Formula; Symmetry; System; Theory; Remark; Result
tetragonal YHfZn₄; P4/mmm; -; DFT-HSE06; doubtful: it includes the strain energy of another functional's geometry; E_f -0.2 eV atom⁻¹
tetragonal InB₃P₄; P4̄m2; -; DFT-PBEsol; -; E_f -0.1 eV atom⁻¹
tetragonal Ta₂AgCu₅; P4/mmm; -; DFT-HSE06; -; E_f 0.2 eV atom⁻¹
Co3Si; Pm-3m; -; PBEsol+DMFT; -; "long-time d-shell moment in the paramagnet (maximum over sites) 0.460 μ_B; max. instantaneous d moment 1.495 μ_B; quasiparticle mass renormalisation 1.818"
ZnSc2In; Cmcm; -; PET-OMAD-S (machine-learned potential); -; V/N 20 Å3/atom
orthorhombic Ga₄AlSb₅; Imm2; -; PET-OMat-S (machine-learned potential); -; "G_VRH 29.66 GPa; polycrystalline Young's modulus (Hill) 73.38 GPa; νH 0.237; Vickers hardness (empirical model) 4.478 GPa; isotropic aggregate VP 4.127 km/s; isotropic aggregate VS 2.423 km/s"
Na3MoO3F3; R3; -4.5% biaxial strain in the (0001) plane, other dimensions held; DFT-PBEsol; -; static dielectric constant 6
rhombohedral Mg₂Co₃Ga; R3̄m; biaxial ε∥ = -1%, (0001) plane; LDA (VWN); -; "near-Fermi-level density of states (DOS, window half-width ≈ 0.2 eV) 0.991 states/eV per atom; spin polarization P close to the Fermi level -53.17 %; largest on-site spin moment 1.209 μ_B"
monoclinic SrLa₂F₈; C2/m; -; DFT-PBEsol; doubtful: two programs disagree under PBEsol; calculated E_gap 6.5 eV
tetragonal Ti₃MoCu₂; P4/mmm; -; DFT-r2SCAN; -; V/N 15 Å3/atom
ZrAuAl; F-43m; -; DFT-r2SCAN; -; E_f -0.7 eV atom⁻¹
InGa2BAs3P; Cm; -; DFT-PBEsol; -; V/N 21 Å3/atom
orthorhombic Cd₃Zn₂Al; Cmmm; -; HSE03; -; near-Fermi-level density of states (DOS, window half-width ≈ 0.2 eV) 0.265 states/eV per atom
orthorhombic ZrTiGe₂O₈; Immm; under an applied pressure of 2.5 GPa; DD-r2SCANH; -; calculated minimum direct band gap 3.889 eV
tetragonal Nb₅Fe; P4/mmm; -; DFT (LDA); -; magnetization M 0.0 μ_B/atom
tetragonal LaIr₂B₂N; I4/mmm; -; DFT-r2SCAN; -; V/N 13 Å3/atom